## Be₂Ir₃Sr (space group P6/mmm)
r2SCAN results
density: 12.76 g/cm³
cohesive energy: 5.56 eV/atom
states at Fermi level: 0.51 per eV per atom